[TM] SnRh2Cr (space group I4/mmm), neutral Rh on the Sn site, relative to the pure elements, supercell of 32 atoms (remark: doubtful: it includes the strain energy of another functional's geometry): formation energy = 2.29 eV